DFT results

r2SCAN+D3(BJ) predicts that TiAs2O6Br2 (P-3) has a formation energy of -1.6 eV/atom.

GGA-PBEsol predicts that Nb2MoPt (Fm-3m) has a formation energy of -0.2 eV/atom.